Ni3Sn-type ZrNi$_3$; DFT-PBEsol; phonon-limited resistivity at 300 K: 21 μΩ cm
MgZnO$_2$ (No. 141); DFT-PBEsol; volume: 10 Å³/atom
CaF2-type AuGa$_2$, in the AuAl$_2$ lattice; DFT-PBEsol; density of states within about 0.2 eV of the Fermi level: 0.284 states/eV per atom; mean Fermi velocity: 11.44 10⁵ m/s; Drude plasma energy (mean over directions): 7.664 eV; resistivity times mean free path, ρλ (mean over directions): 10.65 10⁻¹⁶ Ω m²
Li$_2$O (No. 225), (001) biaxial strain, ε = -1%; rigid-ion Morse (force field); energy relative to the unstrained cell: 0.885 meV/atom; mean in-plane stress, positive in tension: -1.731 GPa
beta-SiC, applied [001]–[110] shear of +3.6%; PET-OMAD-S (machine-learned potential); energy relative to the unstrained cell: 9.312 meV/atom; shear stress: 8.022 GPa
La$_2$Se$_3$ (No. 164); PW91; volume: 31 Å³/atom
AlInP$_2$ (No. 115); PET-OMat-S (machine-learned potential); mean lattice thermal conductivity at 300 K: 32.41 W/(m K); lattice thermal conductivity across the c axis at 300 K: 36.57 W/(m K); lattice thermal conductivity along the c axis at 300 K: 24.10 W/(m K); mean lattice thermal conductivity at 300 K with a single isotope of each element: 32.50 W/(m K)
NaScS$_2$ (No. 166); DFT (LDA); calculated band gap: 1.5 eV